Computed values

r²SCAN+rVV10 gives tetragonal BaCuAgSb2 (barium copper silver antimonide) (space group P4/nmm, #129) a volume per atom of 24.8 Å³/atom. DFT (r2SCAN) predicts that MoPdPt (space group Imm2) has a volume per atom of 14.9 Å³/atom. DFT (r2SCAN) gives monoclinic Zr2TiSnO8 (zirconium titanium tin oxide) (space group P2, #3) a volume per atom of 11.8 Å³/atom. DFT (r2SCAN) predicts that triclinic intermetallic Ta4Nb7 (space group P-1, #2) has a volume per atom of 18.0 Å³/atom. DFT (r2SCAN) predicts that triclinic intermetallic AgAl5 (space group P-1, #2) has a volume per atom of 16.2 Å³/atom. DFT (r2SCAN) predicts that Tl2PtF5 (space group Immm) has a volume per atom of 18.4 Å³/atom. DFT (r2SCAN) predicts that trigonal Li4AgCl5 (lithium silver chloride) (space group P3m1, #156) has a volume per atom of 21.6 Å³/atom. DFT (r2SCAN) gives hexagonal Zr4ZnSnC2 (zirconium zinc tin carbide) (space group P-6m2, #187) a volume per atom of 17.6 Å³/atom. r²SCAN+rVV10 gives rhombohedral Ba2AuP (barium gold phosphide) (space group R-3m, #166) a volume per atom of 35.8 Å³/atom. r²SCAN+rVV10 gives monoclinic Tl2CaCeS4 (thallium calcium cerium sulfide) (space group P2/m, #10) a volume per atom of 26.4 Å³/atom. DFT (r2SCAN) predicts that cubic MgCo2Ge (magnesium cobalt germanide) (space group Fm-3m, #225) has a volume per atom of 12.2 Å³/atom. DFT (r2SCAN) predicts that orthorhombic intermetallic BaCd2 (space group Imma, #74) has a volume per atom of 31.8 Å³/atom. DFT (r2SCAN) predicts that rhombohedral intermetallic Ti3Ru4Zn (space group R-3m, #166) has a volume per atom of 14.1 Å³/atom. r²SCAN+U gives orthorhombic CaCrO5As (space group P212121, #19) a volume per atom of 12.0 Å³/atom. r²SCAN+rVV10 gives LaPdSb (space group P63/mmc) a volume per atom of 25.2 Å³/atom. DFT (r2SCAN) gives ZrCuAu (space group P-6m2) a volume per atom of 16.9 Å³/atom. DFT (r2SCAN) predicts that Au5Ga (space group P21/m) has a volume per atom of 17.5 Å³/atom. DFT (r2SCAN) gives monoclinic intermetallic Sc3Cu2Al4 (space group C2/m, #12) a volume per atom of 17.4 Å³/atom. DFT (r2SCAN) predicts that rhombohedral Sr2YbPaO6 (strontium ytterbium protactinium oxide) (space group R-3m, #166) has a volume per atom of 16.3 Å³/atom. DFT (r2SCAN) predicts that Mn2FeGe5 (space group P-4n2) has a volume per atom of 14.5 Å³/atom. r²SCAN+rVV10 gives monoclinic Ba4PoSeI2 (space group P2/m, #10) a volume per atom of 41.2 Å³/atom. DFT (r2SCAN) predicts that orthorhombic intermetallic CaPdAu (space group Imma, #74) has a volume per atom of 19.9 Å³/atom. r²SCAN+U predicts that monoclinic MgTi23O40 (magnesium titanium oxide) (space group Cm, #8) has a volume per atom of 11.8 Å³/atom. DFT (r2SCAN) predicts that TaNb2C2 (space group Immm) has a volume per atom of 13.1 Å³/atom. DFT (r2SCAN) predicts that monoclinic Hf3NiPd3As4 (hafnium nickel palladium arsenide) (space group Pm, #6) has a volume per atom of 17.4 Å³/atom. r²SCAN+U+rVV10 gives orthorhombic Mo6PCl17 (space group Imm2, #44) a volume per atom of 24.3 Å³/atom. DFT (r2SCAN) gives cubic intermetallic TaNbVW (space group F-43m, #216) a volume per atom of 16.6 Å³/atom. r²SCAN+U gives triclinic Li3MnF5 (lithium manganese fluoride) (space group P-1, #2) a volume per atom of 10.2 Å³/atom. DFT (r2SCAN) gives LaMg2Au4Al (space group R-3m) a volume per atom of 20.2 Å³/atom. r²SCAN+U gives triclinic SrVB2O6 (space group P-1, #2) a volume per atom of 11.1 Å³/atom. DFT (r2SCAN) predicts that MnRuP (space group Pnma) has a volume per atom of 13.5 Å³/atom. DFT (r2SCAN) gives Li4TbY3S8 (space group R-3m) a volume per atom of 20.5 Å³/atom.